With DFT (r2SCAN), we obtain for Nb₂CoB₂ (P4/mbm, tetragonal) a mean atoms-in-molecules (AIM) basin volume for Nb of 12.2 Å3, a mean atoms-in-molecules (AIM) basin volume for Co of 12.0 Å3 and a mean atoms-in-molecules (AIM) basin volume for B of 10.1 Å3. With DFT (r2SCAN), we obtain for Sc₃Ni₈Au (R3m, rhombohedral) a mean atoms-in-molecules (AIM) basin volume for Sc of 10.3 Å3, a mean atoms-in-molecules (AIM) basin volume for Ni of 13.4 Å3 and a mean atoms-in-molecules (AIM) basin volume for Au of 19.9 Å3. Calculations on Ag₃Br₄ (I4₁/amd, tetragonal) with r²SCAN+rVV10 yield a mean atoms-in-molecules (AIM) basin volume for Ag of 20.7 Å3 and a mean atoms-in-molecules (AIM) basin volume for Br of 32.0 Å3. Calculations on CaAgIn5 (P4/mmm) with DFT (r2SCAN) yield a mean atoms-in-molecules (AIM) basin volume for Ca of 14.5 Å3, a mean atoms-in-molecules (AIM) basin volume for Ag of 22.1 Å3 and a mean atoms-in-molecules (AIM) basin volume for In of 27.8 Å3. With DFT (r2SCAN), we obtain for L12 Ni₃Ge (Pm3̄m, cubic) a mean atoms-in-molecules (AIM) basin volume for Ni of 10.6 Å3 and a mean atoms-in-molecules (AIM) basin volume for Ge of 12.3 Å3. With r²SCAN+rVV10, we obtain for NaTlGeCl4 (P21/m) a mean atoms-in-molecules (AIM) basin volume for Na of 10.2 Å3, a mean atoms-in-molecules (AIM) basin volume for Tl of 34.4 Å3, a mean atoms-in-molecules (AIM) basin volume for Ge of 20.1 Å3 and a mean atoms-in-molecules (AIM) basin volume for Cl of 32.7 Å3. With r²SCAN+rVV10, we obtain for Tb₇RuI₁₂ (R3̄, rhombohedral) a mean atoms-in-molecules (AIM) basin volume for Tb of 19.0 Å3, a mean atoms-in-molecules (AIM) basin volume for Ru of 35.7 Å3 and a mean atoms-in-molecules (AIM) basin volume for I of 47.3 Å3. With r²SCAN+rVV10, we obtain for K₂ThBr₆ (P2₁/c, monoclinic) a mean atoms-in-molecules (AIM) basin volume for K of 22.0 Å3, a mean atoms-in-molecules (AIM) basin volume for Th of 21.0 Å3 and a mean atoms-in-molecules (AIM) basin volume for Br of 42.2 Å3. Calculations on LuCr₂Si₂ (I4/mmm, tetragonal) with DFT (r2SCAN) yield a mean atoms-in-molecules (AIM) basin volume for Lu of 14.7 Å3, a mean atoms-in-molecules (AIM) basin volume for Cr of 13.0 Å3 and a mean atoms-in-molecules (AIM) basin volume for Si of 20.3 Å3. Calculations on Fe₄RuIr₃ (I4/mmm, tetragonal) with DFT (r2SCAN) yield a mean atoms-in-molecules (AIM) basin volume for Fe of 9.3 Å3, a mean atoms-in-molecules (AIM) basin volume for Ru of 15.4 Å3 and a mean atoms-in-molecules (AIM) basin volume for Ir of 17.8 Å3. With DFT (r2SCAN), we obtain for La₃Rh₄Sn₄ (I4̄3m, cubic) a mean atoms-in-molecules (AIM) basin volume for La of 25.1 Å3, a mean atoms-in-molecules (AIM) basin volume for Rh of 21.1 Å3 and a mean atoms-in-molecules (AIM) basin volume for Sn of 25.4 Å3. Calculations on Ba₄CaTa₃O₁₂ (Im3̄m, cubic) with DFT (r2SCAN) yield a mean atoms-in-molecules (AIM) basin volume for Ba of 22.2 Å3, a mean atoms-in-molecules (AIM) basin volume for Ca of 10.3 Å3, a mean atoms-in-molecules (AIM) basin volume for Ta of 9.4 Å3 and a mean atoms-in-molecules (AIM) basin volume for O of 13.4 Å3. Calculations on La₃PdPt₂ (R3̄c, rhombohedral) with DFT (r2SCAN) yield a mean atoms-in-molecules (AIM) basin volume for La of 23.8 Å3, a mean atoms-in-molecules (AIM) basin volume for Pd of 27.5 Å3 and a mean atoms-in-molecules (AIM) basin volume for Pt of 30.9 Å3. Calculations on LiSr₄Si₄N₈F (P4nc, tetragonal) with DFT (r2SCAN) yield a mean atoms-in-molecules (AIM) basin volume for Li of 2.7 Å3, a mean atoms-in-molecules (AIM) basin volume for Sr of 17.3 Å3, a mean atoms-in-molecules (AIM) basin volume for Si of 3.1 Å3, a mean atoms-in-molecules (AIM) basin volume for N of 17.5 Å3 and a mean atoms-in-molecules (AIM) basin volume for F of 14.2 Å3. With DFT (r2SCAN), we obtain for BaPt₂P₃ (P2₁/c, monoclinic) a mean atoms-in-molecules (AIM) basin volume for Ba of 28.2 Å3, a mean atoms-in-molecules (AIM) basin volume for Pt of 25.5 Å3 and a mean atoms-in-molecules (AIM) basin volume for P of 18.9 Å3. Calculations on Y₂Rh₃Pt (R3̄m, rhombohedral) with DFT (r2SCAN) yield a mean atoms-in-molecules (AIM) basin volume for Y of 14.6 Å3, a mean atoms-in-molecules (AIM) basin volume for Rh of 18.8 Å3 and a mean atoms-in-molecules (AIM) basin volume for Pt of 21.2 Å3.